Q: What does LDA give for AlBiO2Te in I4mm (remark: doubtful: it includes the strain energy of another functional's geometry)?
A: The formation energy from the elements is -1.46 eV per atom.

Task: estimate the SevenNet-l3i5 (machine-learned potential) result for PbAl₂SrO₆ in P4/mmm.
Answer: formation energy from the elements -2.21 eV per atom

Q: What does LDA give for BiAgLi₂ in Fm3̄m?
A: The formation energy from the elements is -0.38 eV per atom.

Q: What does LDA give for Al₂B₂N₃Sb in Amm2 (remark: doubtful: it includes the strain energy of another functional's geometry)?
A: The formation energy from the elements is -0.36 eV per atom.

Q: What does r2SCAN give for CuInSnO4 in Pmc21?
A: The formation energy from the elements is -1.45 eV per atom.

Task: estimate the LDA result for CdZnO2 in P3m1 (remark: doubtful: it includes the strain energy of another functional's geometry).
Answer: formation energy from the elements -1.29 eV per atom

Task: estimate the PBE+U result for V₂Fe₂BaO₈ in P1.
Answer: formation energy from the elements -2.38 eV per atom

Q: What does r²SCAN+rVV10 give for SnHfPb₂O₆ in P4/mmm (remark: doubtful: it includes the strain energy of another functional's geometry)?
A: The formation energy from the elements is -2.32 eV per atom.

Q: What does PBE give for Al₅CoWTi in P4/mmm?
A: The formation energy from the elements is -0.18 eV per atom.

Task: estimate the BLYP result for TaTi2VSi4 in Pmm2 (remark: doubtful: it includes the strain energy of another functional's geometry).
Answer: formation energy from the elements -0.11 eV per atom

Task: estimate the SevenNet-l3i5 (machine-learned potential) result for ordered Nb₃Al₀.₅In₀.₅ in Pm3̄.
Answer: formation energy from the elements -0.09 eV per atom

Experiment gives Fe4N (P-43m) a formation enthalpy of -11.1 kJ/mol (cubic, 298 K).
Q: What does r2SCAN give for tetrairon mononitride in P4̄3m (remark: doubtful: it includes the strain energy of another functional's geometry)?
A: The formation energy from the elements is 0.38 eV per atom.

Q: What does PET-OMAD-S (machine-learned potential) give for ordered Ti₀.₅Zr₀.₅S₁.₅Se₀.₅ in P3m1 (remark: doubtful: it includes the strain energy of another functional's geometry)?
A: The formation energy from the elements is -1.40 eV per atom.

Q: What does r2SCAN give for ordered AlP₀.₅As₀.₅ in R3m (remark: doubtful: it includes the strain energy of another functional's geometry)?
A: The formation energy from the elements is -0.69 eV per atom.

Q: What does PBE give for ordered Sn₀.₅Ge₀.₅Se₂ in P3̄m1 (remark: doubtful: it includes the strain energy of another functional's geometry)?
A: The formation energy from the elements is -0.20 eV per atom.

Q: What does LDA give for Sc2Bi2Te3 in R-3m?
A: The formation energy from the elements is -0.27 eV per atom.

Task: estimate the LAK result for ordered InP₀.₃₇₅As₀.₆₂₅ in Amm2 (ordered Amm2 structure with 42% unlike-atom pairs) (remark: doubtful: it includes the strain energy of another functional's geometry).
Answer: formation energy from the elements -0.44 eV per atom

Q: What does r2SCAN give for ScAl3N4 in P3m1 (remark: doubtful: it includes the strain energy of another functional's geometry)?
A: The formation energy from the elements is -1.60 eV per atom.

Q: What does LDA give for aluminum orthoniobate in P4̄m2?
A: The formation energy from the elements is -3.10 eV per atom.

Task: estimate the PBE result for CuNbO3 in R-3.
Answer: formation energy from the elements -1.88 eV per atom

Q: What does PBE+U give for Zn₃Cr₄DyO₁₂ in Im3̄?
A: The formation energy from the elements is -2.17 eV per atom.

Task: estimate the MACE-MPA-0 (machine-learned potential) result for ordered Hf₀.₅Zr₀.₅GeO₄ in Pmmm.
Answer: formation energy from the elements -2.58 eV per atom

Q: What does r2SCAN give for Y2GeSiO7 in Pm (remark: doubtful: it includes the strain energy of another functional's geometry)?
A: The formation energy from the elements is -3.19 eV per atom.

Q: What does PBE+U give for Mo₂FeCsO₈ in P3̄m1?
A: The formation energy from the elements is -2.10 eV per atom.

Q: What does r2SCAN give for SnLi₄S₃O in Cmc2₁ (remark: doubtful: it includes the strain energy of another functional's geometry)?
A: The formation energy from the elements is -1.36 eV per atom.

Q: What does MACE-MPA-0+D3(BJ) (machine-learned potential) give for ordered WS₁.₅Se₀.₅ in P6̄m2 (ordered P6̄m2 structure with 15% unlike-atom pairs)?
A: The formation energy from the elements is -0.85 eV per atom.

Q: What does LAK give for AlPtY in P6̄2m (remark: doubtful: it includes the strain energy of another functional's geometry)?
A: The formation energy from the elements is -1.21 eV per atom.

Q: What does PBE give for AlNaSi in P4/nmm (remark: doubtful: it includes the strain energy of another functional's geometry)?
A: The formation energy from the elements is -0.10 eV per atom.

Q: What does PET-OMAD-S (machine-learned potential) give for ordered Al₀.₅In₀.₅N in P4/mmm?
A: The formation energy from the elements is -0.35 eV per atom.

Q: What does r2SCAN give for V₂NbHfO₈ in P2 (in the ferromagnetic phase) (remark: doubtful: it includes the strain energy of another functional's geometry)?
A: The formation energy from the elements is -2.95 eV per atom.

Task: estimate the LAK result for NiPtSi₄ in R3̄m (remark: doubtful: it includes the strain energy of another functional's geometry).
Answer: formation energy from the elements -0.22 eV per atom

Q: What does PBEsol give for PdPt₂Ni₉ in P4/mmm (remark: doubtful: it includes the strain energy of another functional's geometry)?
A: The formation energy from the elements is -0.02 eV per atom.